First-principles data

In2O3(111) (bixbyite, initially clean) + 6.8 H(ads) per nm² (1.78 nm² cell) was studied in r2SCAN+rVV10 (remark: a rebuilt layer, which a real surface needn't reach; electrons probably enter the slab's conduction band, so it's sensitive to the cell and method; from a provisional projection), where its ⟨ICOHP⟩ of intact O–In back bonds, before modification, surface O sites taking up 1 added H equals -4.18 eV and its mean ICOHP of remaining oxygen–indium back bonds after the modification at surface O attached to 1 added H equals -2.86 eV. Within RPBE on rescaled r2SCAN geometries, a free-standing (100) slab, 0.21 nm thick, of titanium nitride (TiN) (space group #225) (1 atomic layer, 300 K, current along [011]) (remark: not checked against measurements) is found to have a width-normalised ballistic conductance for a chemical potential shift of -0.2 eV of 2.63 G₀/nm, a width-normalised ballistic conductance for a chemical potential shift of -0.1 eV of 2.96 G₀/nm, a width-normalised ballistic conductance for a chemical potential shift of +0.1 eV of 2.85 G₀/nm and a width-normalised ballistic conductance for a chemical potential shift of +0.2 eV of 2.72 G₀/nm.